Simulation summary

formula	space group	system	method	remark	linear strain dependence of the formation energy under in-plane biaxial tension on (001), defect charge +2, Fermi level pinned at the valence band edge [meV/%]	minimum ∂E_form/∂ε over orientations, uniaxial tension along [100] with lateral relaxation, charge state +2, Fermi level at Ev [meV/%]	max. dE_f/dε over orientations (uniaxial stress ∥ [100], tensile ε > 0, q = +2, EF = E_VBM) [meV/%]
α-Al2O3	R-3c	Cl on O's site next to a vacancy of O, in its lowest form at each charge	DD-r2SCAN	the pair may not be bound; the supercell may bias an open shell's anisotropy; not checked against measurements	-206	-129	-33